Calculated properties

Within r²SCAN+rVV10, Ge19Te44S37 glass (remark: a learned potential made the glass; the alloy has partly unmixed; this method failed its lab check; its conductivities tend to be low) is found to have a Allen-Feldman thermal conductivity at 300 K of 0.139 W/(m K) and a thermal diffusivity at 300 K of 0.115 mm²/s.
Within r²SCAN+rVV10, 70.7HfO2·12.2Y2O3·9.8Nb2O5·7.3ZrO2 glass (remark: a learned potential made the glass; this method failed its lab check; its conductivities tend to be low) is found to have a Allen-Feldman thermal conductivity at 300 K of 0.866 W/(m K) and a thermal diffusivity at 300 K of 0.344 mm²/s.
Within r²SCAN+rVV10, 82.8SiO2·7.5K2O·9.7MgO glass (remark: a learned potential made the glass; the cells have voids; this method failed its lab check; its conductivities tend to be low) is found to have a Allen-Feldman thermal conductivity at 300 K of 0.816 W/(m K) and a thermal diffusivity at 300 K of 0.465 mm²/s.
Within r²SCAN+rVV10, Ga28Sb12Se60 glass (remark: a learned potential made the glass; this method failed its lab check; its conductivities tend to be low) is found to have a Allen-Feldman thermal conductivity at 300 K of 0.191 W/(m K) and a thermal diffusivity at 300 K of 0.135 mm²/s.
40.7Ga2O3·22In2O3·37.4SnO2 glass was studied in r²SCAN+rVV10 (remark: a learned potential made the glass; this method failed its lab check; its conductivities tend to be low), where its Allen-Feldman thermal conductivity at 300 K equals 0.836 W/(m K) and its thermal diffusivity at 300 K equals 0.328 mm²/s.
Ge22Te78 glass was studied in r²SCAN+rVV10 (remark: a learned potential made the glass; this method failed its lab check; its conductivities tend to be low), where its Allen-Feldman thermal conductivity at 300 K equals 0.128 W/(m K) and its thermal diffusivity at 300 K equals 0.112 mm²/s.
As37Te40Se23 glass was studied in r²SCAN+rVV10 (remark: a learned potential made the glass; this method failed its lab check; its conductivities tend to be low), where its Allen-Feldman thermal conductivity at 300 K equals 0.132 W/(m K) and its thermal diffusivity at 300 K equals 0.105 mm²/s.
Within r²SCAN+rVV10, Ge33Si8Se29S30 glass (remark: a learned potential made the glass; this method failed its lab check; its conductivities tend to be low) is found to have a Allen-Feldman thermal conductivity at 300 K of 0.193 W/(m K) and a thermal diffusivity at 300 K of 0.137 mm²/s.
Within r²SCAN+rVV10, amorphous Si80Al20 oxynitride with 80% N (remark: a learned potential made the glass; this method failed its lab check; its conductivities tend to be low) is found to have a Allen-Feldman thermal conductivity at 300 K of 1.35 W/(m K) and a thermal diffusivity at 300 K of 0.647 mm²/s.
Within r²SCAN+rVV10, 94.7HfO2·2.6La2O3·2.6Ta2O5 glass (remark: a learned potential made the glass; this method failed its lab check; its conductivities tend to be low) is found to have a Allen-Feldman thermal conductivity at 300 K of 0.825 W/(m K) and a thermal diffusivity at 300 K of 0.333 mm²/s.
32.9In2O3·37.8ZnO·22.4WO3·7Ga2O3 glass was studied in r²SCAN+rVV10 (remark: a learned potential made the glass; this method failed its lab check; its conductivities tend to be low), where its Allen-Feldman thermal conductivity at 300 K equals 0.704 W/(m K) and its thermal diffusivity at 300 K equals 0.285 mm²/s.
21ZrO2·10SiO2·69TeO2 glass was studied in r²SCAN+rVV10 (remark: a learned potential made the glass; this method failed its lab check; its conductivities tend to be low), where its Allen-Feldman thermal conductivity at 300 K equals 0.523 W/(m K) and its thermal diffusivity at 300 K equals 0.258 mm²/s.
Within r²SCAN+rVV10, Hf0.36Al0.35Zr0.29O0.951N0.583 glass (remark: a learned potential made the glass; this method failed its lab check; its conductivities tend to be low) is found to have a Allen-Feldman thermal conductivity at 300 K of 0.859 W/(m K) and a thermal diffusivity at 300 K of 0.354 mm²/s.
Within r²SCAN+rVV10, 51.4Ta2O5·23.4Al2O3·12.1La2O3·13.1SiO2 glass (remark: a learned potential made the glass; this method failed its lab check; its conductivities tend to be low) is found to have a Allen-Feldman thermal conductivity at 300 K of 0.700 W/(m K) and a thermal diffusivity at 300 K of 0.315 mm²/s.
80SnO2·14ZrO2·6ZnO glass was studied in r²SCAN+rVV10 (remark: a learned potential made the glass; this method failed its lab check; its conductivities tend to be low), where its Allen-Feldman thermal conductivity at 300 K equals 0.843 W/(m K) and its thermal diffusivity at 300 K equals 0.342 mm²/s.
Within r²SCAN+rVV10, 83ZnO·17In2O3 glass (remark: a learned potential made the glass; this method failed its lab check; its conductivities tend to be low) is found to have a Allen-Feldman thermal conductivity at 300 K of 0.783 W/(m K) and a thermal diffusivity at 300 K of 0.291 mm²/s.